Calculated properties

According to PBE+D3(BJ), Sn3Hf3S6TeSe5 [P31m, No. 157] (remark: doubtful: the gap is so narrow that the bands may be inverted) has a hole mass (harmonic mean over directions) of 0.292 m_e.
According to AM05, ScInGa3AlN6 [Cm, No. 8] (remark: doubtful) has a hole mass (harmonic mean over directions) of 1.237 m_e.
According to DFT-PBEsol, HfMoN2O2 [C2/m, No. 12] has a hole mass (harmonic mean over directions) of 1.802 m_e.
At the optB88-vdW level, a 2D form of WSSe [P-3m1, No. 164] (thickness of 4 layers) shows a hole mass (harmonic mean over directions) of 0.626 m_e.